In2O3 (Ia-3) with Zr on 1.56% of the In sites (4.8×10²⁰ cm⁻³) (periodic array of neutral dopants, site beside 6 O, at the undoped r2SCAN lattice, site symmetry 2) was studied in r²SCAN (remark: not checked against measurements; another form is close in energy, and other methods may prefer it), where its mean nearest-neighbour distance of zirconium equals 2.121 Å, its distance from Zr to its closest neighboring atom equals 2.070 Å, its maximum nearest-neighbor (NN) distance d_max of Zr equals 2.197 Å, its Zr offset from the regular lattice position equals 0.00 Å, its mean undoped-host bond length at the substitution site equals 2.189 Å and its average relative change in lattice parameter for an unconstrained cell equals 0.075 %.

Within r²SCAN, zirconium-doped α-Ga₂O₃ (R-3c), 3.12% Ga-site substitution, 1.3×10²¹ cm⁻³ (periodic array of neutral dopants, at the undoped r2SCAN lattice, site symmetry 3) (remark: not checked against measurements) is found to have a mean nearest-neighbour distance of zirconium of 2.081 Å, a distance from Zr to its closest neighboring atom of 2.001 Å, a maximum nearest-neighbor (NN) distance d_max of Zr of 2.161 Å, a Zr offset from the regular lattice position of 0.06 Å and a mean undoped-host bond length at the substitution site of 1.999 Å.